Computed values

Formula & Symmetry & Case & Theory & Remark & Result \\
\hline
RbMgMnF6 & Imma & - & PBE+U & - & ΔEf -3.25 eV/atom \\
Co2Cr2Nb2O9 & Cc & - & PBE+U & - & ΔEf -2.26 eV/atom \\
ZrNiSi2 & Pmn21 & under biaxial strain of +1.5% in the (100) plane & SevenNet-0 (machine-learned potential) & - & E_strain 2.353 meV/atom; mean biaxial stress (tension positive) 1.547 GPa \\
Li2TaNbO6 & C2 & under biaxial strain of -1.5% in the (001) plane & LDA & - & lattice parameter a 4.910 angstrom; lattice constant b 9.370 angstrom; unit cell dimension c 4.940 angstrom; density 5.769 g/cc; average nearest-neighbor distance 1.961 angstrom; smallest first-neighbour distance of niobium 1.934 angstrom \\
RbBr (rubidium bromide) & Pm-3m & under biaxial strain of +1% in the (001) plane & optB88-vdW & - & E_strain 0.980 meV/atom; mean biaxial stress (tension positive) 0.439 GPa \\
Ga3Al3P4As2 & Pmm2 & +2% axial strain along [010] at fixed cross-section & HSE06@PBE & - & calculated bandgap 1.93 eV \\
Ba2AgSb & Fm-3m & under biaxial strain of -0.5% in the (110) plane & MACE-MPA-0 (machine-learned potential) & - & volume per atom 37.2 Å³/atom \\
MnFeNi6 & P4/mmm & (100) plane strained biaxially by +1.5%, remaining dimensions unchanged & MEAM (force field) & - & E_strain 6.068 meV/atom; mean biaxial stress (tension positive) 5.541 GPa \\
Y3Ni4Sn2Ge2 & Immm & - & PBE & - & net magnetic moment μ 0.00 μB/atom \\
GeSiN2O & Cm & under biaxial strain of +3% in the (001) plane & PBE & - & lattice parameter a 5.858 angstrom; lattice constant b 9.475 angstrom; unit cell dimension c 4.999 angstrom; density 3.465 g/cc; average nearest-neighbor distance 1.748 angstrom; smallest first-neighbour distance of silicon 1.681 angstrom \\
WMoS4 & P-6m2 & at 4.5 GPa & r2SCAN+rVV10 & - & volume per atom 16.9 Å³/atom \\
CaRuO3 (calcium ruthenium trioxide) & Pm-3m & keeping the SrRuO3 lattice & PBEsol & - & net magnetic moment μ 0.37 μB/atom \\
AuPO2 & R-3m & - & MACE-MPA-0 (machine-learned potential) & without LO-TO splitting & ω_max(Γ) 526 1/cm \\
InBi (indium bismuthide) & P4/nmm & uniaxially strained by +2.4% along [001] & PBE & - & lowest ω_opt(Γ) (< 0 if imaginary) 41.05 1/cm \\
Ge3Si3N8 & R3 & - & PET-OMat-S (machine-learned potential) & - & volume per atom 10.7 Å³/atom \\
CuAlTe2 (copper aluminum ditelluride) & P3m1 & under biaxial strain of -0.5% in the (0001) plane & LDA & without LO-TO splitting & ω_max(Γ) 362 1/cm \\